{"formula": "Y-Mg-Ag compound YMg₆Ag₄", "sg": "P6̄m2", "xc": "r2SCAN meta-GGA", "bare plasma frequency ω_pl [eV]": 5.33, "rms band velocity at the Fermi level [×10⁵ m/s]": 6.90, "λ × ρ_0 [×10⁻¹⁶ Ω m²]": 13.2, "minimum unscreened plasma frequency [eV]": 4.69, "maximum Drude plasma frequency [eV]": 6.43, "resistivity–mean free path product along the best axis [×10⁻¹⁶ Ω m²]": 9.47}
{"formula": "Ba-Rh-Sn compound Ba₂Rh₃Sn₅", "sg": "Ibam", "xc": "r2SCAN meta-GGA", "bare plasma frequency ω_pl [eV]": 2.51, "rms band velocity at the Fermi level [×10⁵ m/s]": 3.25, "λ × ρ_0 [×10⁻¹⁶ Ω m²]": 27.4, "minimum unscreened plasma frequency [eV]": 2.19, "maximum Drude plasma frequency [eV]": 2.79, "resistivity–mean free path product along the best axis [×10⁻¹⁶ Ω m²]": 22.7}
{"formula": "Rh-Cu-In compound Rh₄CuIn₃", "sg": "P4/mmm", "xc": "r2SCAN meta-GGA", "bare plasma frequency ω_pl [eV]": 4.53, "rms band velocity at the Fermi level [×10⁵ m/s]": 5.51, "λ × ρ_0 [×10⁻¹⁶ Ω m²]": 15.0, "minimum unscreened plasma frequency [eV]": 4.32, "maximum Drude plasma frequency [eV]": 4.64, "resistivity–mean free path product along the best axis [×10⁻¹⁶ Ω m²]": 14.6}
{"formula": "Ba-Ni-Ir compound Ba₂NiIr", "sg": "R3m", "xc": "r²SCAN+rVV10", "bare plasma frequency ω_pl [eV]": 2.23, "rms band velocity at the Fermi level [×10⁵ m/s]": 4.36, "λ × ρ_0 [×10⁻¹⁶ Ω m²]": 45.3, "minimum unscreened plasma frequency [eV]": 1.52, "maximum Drude plasma frequency [eV]": 2.51, "resistivity–mean free path product along the best axis [×10⁻¹⁶ Ω m²]": 34.7}
{"formula": "iridium indium boride Ir₆In₅B₂", "sg": "P6̄2m", "xc": "r2SCAN meta-GGA", "bare plasma frequency ω_pl [eV]": 3.47, "rms band velocity at the Fermi level [×10⁵ m/s]": 3.71, "λ × ρ_0 [×10⁻¹⁶ Ω m²]": 17.5, "minimum unscreened plasma frequency [eV]": 2.80, "maximum Drude plasma frequency [eV]": 4.53, "resistivity–mean free path product along the best axis [×10⁻¹⁶ Ω m²]": 10.1}
{"formula": "La-Y-Mg-Zn compound LaYMgZn", "sg": "P4mm", "xc": "r2SCAN meta-GGA", "bare plasma frequency ω_pl [eV]": 2.74, "rms band velocity at the Fermi level [×10⁵ m/s]": 2.95, "λ × ρ_0 [×10⁻¹⁶ Ω m²]": 22.2, "minimum unscreened plasma frequency [eV]": 2.50, "maximum Drude plasma frequency [eV]": 3.17, "resistivity–mean free path product along the best axis [×10⁻¹⁶ Ω m²]": 17.7}
{"formula": "thorium arsenide ThAs₂", "sg": "Pnma", "xc": "r2SCAN meta-GGA", "bare plasma frequency ω_pl [eV]": 0.73, "rms band velocity at the Fermi level [×10⁵ m/s]": 3.12, "λ × ρ_0 [×10⁻¹⁶ Ω m²]": 309, "minimum unscreened plasma frequency [eV]": 0.51, "maximum Drude plasma frequency [eV]": 0.85, "resistivity–mean free path product along the best axis [×10⁻¹⁶ Ω m²]": 231}
{"formula": "silver gallium selenide AgGa₂Se₄", "sg": "P4̄2m", "xc": "r²SCAN+rVV10", "bare plasma frequency ω_pl [eV]": 2.69, "rms band velocity at the Fermi level [×10⁵ m/s]": 3.77, "λ × ρ_0 [×10⁻¹⁶ Ω m²]": 26.9, "minimum unscreened plasma frequency [eV]": 1.07, "maximum Drude plasma frequency [eV]": 3.20, "resistivity–mean free path product along the best axis [×10⁻¹⁶ Ω m²]": 19.6}
{"formula": "Ce-Ag-Sn compound CeAgSn", "sg": "P6₃mc", "xc": "r2SCAN meta-GGA", "bare plasma frequency ω_pl [eV]": 0.50, "rms band velocity at the Fermi level [×10⁵ m/s]": 2.58, "λ × ρ_0 [×10⁻¹⁶ Ω m²]": 544, "minimum unscreened plasma frequency [eV]": 0.37, "maximum Drude plasma frequency [eV]": 0.56, "resistivity–mean free path product along the best axis [×10⁻¹⁶ Ω m²]": 467}
{"formula": "Ta5Nb6W", "sg": "Immm", "xc": "r2SCAN meta-GGA", "bare plasma frequency ω_pl [eV]": 7.21, "rms band velocity at the Fermi level [×10⁵ m/s]": 5.47, "λ × ρ_0 [×10⁻¹⁶ Ω m²]": 5.51, "minimum unscreened plasma frequency [eV]": 6.52, "maximum Drude plasma frequency [eV]": 7.98, "resistivity–mean free path product along the best axis [×10⁻¹⁶ Ω m²]": 4.50}
{"formula": "Mo₂SrGe₂C", "sg": "P4/mmm", "xc": "r2SCAN meta-GGA", "bare plasma frequency ω_pl [eV]": 3.53, "rms band velocity at the Fermi level [×10⁵ m/s]": 4.44, "λ × ρ_0 [×10⁻¹⁶ Ω m²]": 18.3, "minimum unscreened plasma frequency [eV]": 2.10, "maximum Drude plasma frequency [eV]": 4.06, "resistivity–mean free path product along the best axis [×10⁻¹⁶ Ω m²]": 13.6}
{"formula": "In7Ga4", "sg": "P-6m2", "xc": "r2SCAN meta-GGA", "bare plasma frequency ω_pl [eV]": 5.94, "rms band velocity at the Fermi level [×10⁵ m/s]": 8.68, "λ × ρ_0 [×10⁻¹⁶ Ω m²]": 13.1, "minimum unscreened plasma frequency [eV]": 5.80, "maximum Drude plasma frequency [eV]": 6.19, "resistivity–mean free path product along the best axis [×10⁻¹⁶ Ω m²]": 11.7}
{"formula": "BiGe₄Te₅", "sg": "Immm", "xc": "r²SCAN+rVV10", "bare plasma frequency ω_pl [eV]": 4.21, "rms band velocity at the Fermi level [×10⁵ m/s]": 7.21, "λ × ρ_0 [×10⁻¹⁶ Ω m²]": 22.8, "minimum unscreened plasma frequency [eV]": 3.87, "maximum Drude plasma frequency [eV]": 4.78, "resistivity–mean free path product along the best axis [×10⁻¹⁶ Ω m²]": 19.6}
{"formula": "Au₅GeSb₄", "sg": "I4/mmm", "xc": "r2SCAN meta-GGA", "bare plasma frequency ω_pl [eV]": 8.78, "rms band velocity at the Fermi level [×10⁵ m/s]": 12.1, "λ × ρ_0 [×10⁻¹⁶ Ω m²]": 8.05, "minimum unscreened plasma frequency [eV]": 8.04, "maximum Drude plasma frequency [eV]": 9.13, "resistivity–mean free path product along the best axis [×10⁻¹⁶ Ω m²]": 7.46}
{"formula": "holmium cobalt germanide Ho₂CoGe₂", "sg": "C2/m", "xc": "r2SCAN meta-GGA", "bare plasma frequency ω_pl [eV]": 1.63, "rms band velocity at the Fermi level [×10⁵ m/s]": 1.85, "λ × ρ_0 [×10⁻¹⁶ Ω m²]": 38.6, "minimum unscreened plasma frequency [eV]": 1.21, "maximum Drude plasma frequency [eV]": 1.85, "resistivity–mean free path product along the best axis [×10⁻¹⁶ Ω m²]": 30.4}
{"formula": "Mg-Ti-Pd compound Mg₅TiPd₆", "sg": "Cmmm", "xc": "r2SCAN meta-GGA", "bare plasma frequency ω_pl [eV]": 4.62, "rms band velocity at the Fermi level [×10⁵ m/s]": 5.34, "λ × ρ_0 [×10⁻¹⁶ Ω m²]": 13.5, "minimum unscreened plasma frequency [eV]": 3.29, "maximum Drude plasma frequency [eV]": 5.35, "resistivity–mean free path product along the best axis [×10⁻¹⁶ Ω m²]": 10.8}
{"formula": "Cu-Ga compound Cu₈Ga", "sg": "I4/mmm", "xc": "r2SCAN meta-GGA", "bare plasma frequency ω_pl [eV]": 8.04, "rms band velocity at the Fermi level [×10⁵ m/s]": 10.1, "λ × ρ_0 [×10⁻¹⁶ Ω m²]": 7.93, "minimum unscreened plasma frequency [eV]": 7.90, "maximum Drude plasma frequency [eV]": 8.33, "resistivity–mean free path product along the best axis [×10⁻¹⁶ Ω m²]": 7.30}
{"formula": "yttrium iridium germanide Y₃Ir₂Ge₄", "sg": "C2/m", "xc": "r2SCAN meta-GGA", "bare plasma frequency ω_pl [eV]": 2.72, "rms band velocity at the Fermi level [×10⁵ m/s]": 3.54, "λ × ρ_0 [×10⁻¹⁶ Ω m²]": 26.1, "minimum unscreened plasma frequency [eV]": 2.12, "maximum Drude plasma frequency [eV]": 3.05, "resistivity–mean free path product along the best axis [×10⁻¹⁶ Ω m²]": 21.9}
{"formula": "Co-Pd compound CoPd", "sg": "R3̄m", "xc": "r2SCAN meta-GGA", "bare plasma frequency ω_pl [eV]": 6.89, "rms band velocity at the Fermi level [×10⁵ m/s]": 4.65, "λ × ρ_0 [×10⁻¹⁶ Ω m²]": 6.14, "minimum unscreened plasma frequency [eV]": 6.50, "maximum Drude plasma frequency [eV]": 7.08, "resistivity–mean free path product along the best axis [×10⁻¹⁶ Ω m²]": 5.71}
{"formula": "Sb2Se", "sg": "C2/m", "xc": "r²SCAN+rVV10", "bare plasma frequency ω_pl [eV]": 5.68, "rms band velocity at the Fermi level [×10⁵ m/s]": 10.4, "λ × ρ_0 [×10⁻¹⁶ Ω m²]": 17.0, "minimum unscreened plasma frequency [eV]": 3.73, "maximum Drude plasma frequency [eV]": 6.83, "resistivity–mean free path product along the best axis [×10⁻¹⁶ Ω m²]": 12.8}
{"formula": "scandium ruthenium carbide Sc₃RuC₃", "sg": "Cmcm", "xc": "r2SCAN meta-GGA", "bare plasma frequency ω_pl [eV]": 2.68, "rms band velocity at the Fermi level [×10⁵ m/s]": 2.34, "λ × ρ_0 [×10⁻¹⁶ Ω m²]": 18.0, "minimum unscreened plasma frequency [eV]": 1.83, "maximum Drude plasma frequency [eV]": 3.42, "resistivity–mean free path product along the best axis [×10⁻¹⁶ Ω m²]": 10.9}
{"formula": "Hf-Pd-In compound Hf₂Pd₉In", "sg": "P4/mmm", "xc": "r2SCAN meta-GGA", "bare plasma frequency ω_pl [eV]": 3.13, "rms band velocity at the Fermi level [×10⁵ m/s]": 5.37, "λ × ρ_0 [×10⁻¹⁶ Ω m²]": 29.2, "minimum unscreened plasma frequency [eV]": 2.81, "maximum Drude plasma frequency [eV]": 3.28, "resistivity–mean free path product along the best axis [×10⁻¹⁶ Ω m²]": 25.9}
{"formula": "Pt-Bi compound Pt₂Bi", "sg": "C2/m", "xc": "r2SCAN meta-GGA", "bare plasma frequency ω_pl [eV]": 4.89, "rms band velocity at the Fermi level [×10⁵ m/s]": 6.14, "λ × ρ_0 [×10⁻¹⁶ Ω m²]": 13.3, "minimum unscreened plasma frequency [eV]": 4.19, "maximum Drude plasma frequency [eV]": 5.38, "resistivity–mean free path product along the best axis [×10⁻¹⁶ Ω m²]": 11.3}
{"formula": "Cu₂GeTe₂Se", "sg": "Imm2", "xc": "r²SCAN+rVV10", "bare plasma frequency ω_pl [eV]": 1.82, "rms band velocity at the Fermi level [×10⁵ m/s]": 4.00, "λ × ρ_0 [×10⁻¹⁶ Ω m²]": 63.3, "minimum unscreened plasma frequency [eV]": 1.56, "maximum Drude plasma frequency [eV]": 2.21, "resistivity–mean free path product along the best axis [×10⁻¹⁶ Ω m²]": 49.2}
{"formula": "Hg3Tl6Se2S", "sg": "C2/m", "xc": "r²SCAN+rVV10", "bare plasma frequency ω_pl [eV]": 0.99, "rms band velocity at the Fermi level [×10⁵ m/s]": 4.85, "λ × ρ_0 [×10⁻¹⁶ Ω m²]": 260, "minimum unscreened plasma frequency [eV]": 0.93, "maximum Drude plasma frequency [eV]": 1.03, "resistivity–mean free path product along the best axis [×10⁻¹⁶ Ω m²]": 255}
{"formula": "Ba-Sr compound BaSr", "sg": "Cmmm", "xc": "r2SCAN meta-GGA", "bare plasma frequency ω_pl [eV]": 2.07, "rms band velocity at the Fermi level [×10⁵ m/s]": 3.93, "λ × ρ_0 [×10⁻¹⁶ Ω m²]": 48.4, "minimum unscreened plasma frequency [eV]": 1.86, "maximum Drude plasma frequency [eV]": 2.36, "resistivity–mean free path product along the best axis [×10⁻¹⁶ Ω m²]": 36.4}
{"formula": "Sr-Pd-Zn compound SrPd₂Zn₃", "sg": "P6/mmm", "xc": "r2SCAN meta-GGA", "bare plasma frequency ω_pl [eV]": 6.07, "rms band velocity at the Fermi level [×10⁵ m/s]": 7.94, "λ × ρ_0 [×10⁻¹⁶ Ω m²]": 11.2, "minimum unscreened plasma frequency [eV]": 5.13, "maximum Drude plasma frequency [eV]": 7.60, "resistivity–mean free path product along the best axis [×10⁻¹⁶ Ω m²]": 7.76}
{"formula": "yttrium gallium nitride Y₇Ga₃N₂", "sg": "Cmmm", "xc": "r2SCAN meta-GGA", "bare plasma frequency ω_pl [eV]": 1.98, "rms band velocity at the Fermi level [×10⁵ m/s]": 3.13, "λ × ρ_0 [×10⁻¹⁶ Ω m²]": 40.0, "minimum unscreened plasma frequency [eV]": 1.85, "maximum Drude plasma frequency [eV]": 2.23, "resistivity–mean free path product along the best axis [×10⁻¹⁶ Ω m²]": 32.7}
{"formula": "Ba-Au-Ga compound BaAu₂Ga", "sg": "Pmmn", "xc": "r2SCAN meta-GGA", "bare plasma frequency ω_pl [eV]": 4.23, "rms band velocity at the Fermi level [×10⁵ m/s]": 6.62, "λ × ρ_0 [×10⁻¹⁶ Ω m²]": 20.2, "minimum unscreened plasma frequency [eV]": 1.34, "maximum Drude plasma frequency [eV]": 5.29, "resistivity–mean free path product along the best axis [×10⁻¹⁶ Ω m²]": 13.4}
{"formula": "indium zirconium sulfide InZrS₂", "sg": "P3̄m1", "xc": "r2SCAN meta-GGA", "bare plasma frequency ω_pl [eV]": 4.01, "rms band velocity at the Fermi level [×10⁵ m/s]": 5.88, "λ × ρ_0 [×10⁻¹⁶ Ω m²]": 18.9, "minimum unscreened plasma frequency [eV]": 2.50, "maximum Drude plasma frequency [eV]": 4.59, "resistivity–mean free path product along the best axis [×10⁻¹⁶ Ω m²]": 14.7}
{"formula": "Rh-Pt-Sn compound Rh₄Pt₃Sn", "sg": "C2/m", "xc": "r2SCAN meta-GGA", "bare plasma frequency ω_pl [eV]": 3.53, "rms band velocity at the Fermi level [×10⁵ m/s]": 2.21, "λ × ρ_0 [×10⁻¹⁶ Ω m²]": 9.90, "minimum unscreened plasma frequency [eV]": 3.40, "maximum Drude plasma frequency [eV]": 3.66, "resistivity–mean free path product along the best axis [×10⁻¹⁶ Ω m²]": 9.42}
{"formula": "Ir-Ga-Al compound Ir₂GaAl", "sg": "P4/mmm", "xc": "r2SCAN meta-GGA", "bare plasma frequency ω_pl [eV]": 4.66, "rms band velocity at the Fermi level [×10⁵ m/s]": 7.00, "λ × ρ_0 [×10⁻¹⁶ Ω m²]": 20.3, "minimum unscreened plasma frequency [eV]": 4.37, "maximum Drude plasma frequency [eV]": 4.80, "resistivity–mean free path product along the best axis [×10⁻¹⁶ Ω m²]": 19.4}